Compound & Space group & Theory & Formation energy [eV/atom] \\
\hline
tetragonal Cs$_2$TiBrCl$_5$ & I4mm, tetragonal & PET-MAD-S 1.6+D3(BJ) (machine-learned potential) & -2.18 \\
CdHgZn3S5 & R3m & PET-OMAD-S (machine-learned potential) & -0.63 \\